Computed values

Ir3Si in #140, substitutional Cd on the Ir site (12-fold site), 4.17% Cd doping; r²SCAN+D3(BJ); density of states within about 0.4 eV of the Fermi energy: 0.467 states/eV per atom
CrB-type manganese monoboride, substitutional Zr on the Mn site, site fraction 1/12; PBEsol; density of states within about 0.4 eV of the Fermi energy: 0.613 states/eV per atom; near-EF spin polarization: 16.41 %; net spin magnetization integrated over the cell: 16.55 μ_B; largest atomic spin magnetic moment: 1.733 μ_B
NaCd4As3 in #166, substitutional In on the Cd site (4-fold site), site fraction 1/16; r²SCAN+D3(BJ); density of states within about 0.4 eV of the Fermi energy: 0.104 states/eV per atom
LaPt3Al2 in #191, neutral native Al interstitial, 36 atoms per supercell; r2SCAN; density of states within about 0.4 eV of the Fermi energy: 0.379 states/eV per atom
phi-AgIn2; HSE06; density of states within about 0.4 eV of the Fermi energy: 0.342 states/eV per atom
AgCu15Al4 in #123, substitutional Ge on the Al site (site 2 of 2), 25% Ge doping; HISS; density of states within about 0.4 eV of the Fermi energy: 0.215 states/eV per atom
Ca2Au3Zn4Sn in #115, neutral interstitial B, 30 atoms per supercell; BEEF-vdW; density of states within about 0.4 eV of the Fermi energy: 0.398 states/eV per atom
FeB4 in Pnnm; optB88-vdW; density of states within about 0.4 eV of the Fermi energy: 0.346 states/eV per atom